{"formula": "TiSnPtS6", "sg": "P3m1", "case": "+3.6% shear strain between [1-100] and [11-20]", "xc": "optB88-vdW", "shearing stress (τ) [GPa]": 1.914}
{"formula": "InSbF6", "sg": "C2/m, monoclinic", "case": "under +0.75% shear between [100] and [010]", "xc": "DFT-r2SCAN", "shearing stress (τ) [GPa]": 0.052}